Calculated properties

| Crystal | System | Theory | Remark | Result |
|---|---|---|---|---|
| unsupported 6-cation-layer (010) slab cleaved from ferroelectric o-ZrO2 (Pca21) | polar c axis, bare surfaces | LDA on r2SCAN+rVV10 geometries | not checked against measurements; it may have no barrier to the lower form; only metastable | surface energy γ (mean of both faces) 1.93 J/m²; energy with respect to the bulk monoclinic (P21/c) phase 578.2 meV per cation; magnitude of the vacuum potential step across the slab 0.00 eV |
| C2/m β-Ga2O3 as a free-standing (001) film of 6 cation layers | 2×1, NH groups on 2 O sites per face per 37 Å² cell, cell for indices 12.2 × 3.0 × 5.8 Å | r2SCAN on r2SCAN+rVV10 geometries | not checked against measurements | surface energy γ (mean of both faces, relative to the crystal and free NH3 and H2O at 0 K) 1.71 J/m²; energy relative to the bulk β (C2/m) phase and free NH3 and H2O at 0 K 330.8 meV per cation; substitution energy relative to the clean slab, per O replaced by NH, with NH3 as reactant and H2O as by-product (negative if exothermic) 0.109 eV |